Pd2AuZn in P4/mmm; PET-MAD-S 1.6 (machine-learned potential); formation energy: -0.38 eV/atom
W2IrRh in Pmma, 2 + 2 superlattice; PBEsol; formation energy: -0.25 eV/atom
rhombohedral Al2Co2Ti in R3m; TM (remark: doubtful: it includes the strain energy of another functional's geometry); formation energy: -0.14 eV/atom
tetragonal Al4CoFe in P4/mmm; r2SCAN (remark: doubtful); formation energy: -0.35 eV/atom